First-principles data

crystal	space group	method	temperature coefficient of resistance (TCR) at room temperature [% per K]	specific electrical resistance at 77 K [μΩ·cm]	lowest 8 nm nanowire resistivity among the three axes at room temperature [μΩ·cm]	electronic mean free path λ at room temperature weighted by contribution to the current [nm]	transport relaxation time τtr (Drude model, 300 K) [fs]	carrier thermal conductivity at room temperature according to the Wiedemann–Franz law [W/mK]
PrSn2	No. 65	r2SCAN	0.34	6.4	44	6.7	8.3	24
Ta8W	I4/mmm	r2SCAN	0.35	3.4	18	3.7	5.6	40
TaNbMn2	No. 123	PBEsol + spin-orbit coupling	0.39	0.58	24	31	41	130
Y2Au3GaAl4	No. 115	r2SCAN	0.36	3.3	30	8.7	10	41
YPd2In	Fm-3m	r2SCAN	0.34	5.1	33	5.2	6.3	33
Sr2Pb3	No. 127	PBEsol + spin-orbit coupling	0.34	20	110	3.4	6.3	8.6
Dy4NiGa12	No. 229	r2SCAN	0.35	4.5	59	12	16	28
SrPt2Si	P6222	r2SCAN	0.36	11	89	4.4	10	12
BaMg2Au2	I4/mmm	r2SCAN	0.35	3.0	26	12	15	50
YNi2GaSi	No. 129	r2SCAN	0.37	3.5	29	5.1	9.3	33
PdAl2	No. 225	r2SCAN	0.38	0.90	16	13	11	120
ScRe2	P63/mmc	PBEsol + spin-orbit coupling	0.36	5.8	47	4.3	9.0	19
Hf2Zr2C3	C2/m	PBEsol + spin-orbit coupling	0.47	1.9	28	8.8	17	34
white tin (tin)	-	r2SCAN	0.34	2.3	13	8.8	5.6	69
ScPtGe	No. 62	PBEsol + spin-orbit coupling	0.35	7.1	38	5.1	9.6	19
PrOs2Si2	No. 139	r2SCAN	0.37	2.4	20	9.0	14	47